vdW-DF2 predicts that cubic TiAuCuIn(110) (F-43m) (9.0 Å thick layer) has a WF of 4.48 eV.

r²SCAN predicts that the (110) surface of NbW2Mo (F-43m) (9.0 Å film) has a WF of 4.64 eV.

r²SCAN gives a (100) film of SrCuZnGe2 (about 9 Å thick (on the ordered crystal's own axes), with Ag for the outermost Zn) a WF of 3.78 eV.

TM gives the (110) surface of TaCu2Al (P4/mmm) (10.1 Å film) a WF of 4.43 eV.

HSEsol gives the (101) surface of CuSn4 (P4/nbm) (6.4 Å film) a WF of 4.26 eV.

r²SCAN gives a (100) film of WMo (~8 Å thick, outermost Mo replaced by Ta) a WF of 4.13 eV.

HSE06 gives hcp Sn(11-20) (10.1 Å thick layer) a WF of 3.99 eV. In experiments on Sn (phase not stated), the work function is 4.42 eV (polycrystal, less well substantiated, contact potential difference).

HSE06 gives a (10-10) film of HfAgZn (ca. 13 Å thick, in the ordered crystal's own setting, outermost Ag sites occupied by Cu) a WF of 4.23 eV.